ωB97M-V//ωB97X-D3(BJ) gives the gas-phase dissociative ionization e⁻ + MoO2(NH2)(iPr-amd) → MoO(NH2)(iPr-amd) + O⁺ + 2 e⁻ (iPr-amd: N,N'-diisopropylacetamidinato) (remark: not checked against measurements) an E_th (thermochemical, 0 K) of 19.23 eV.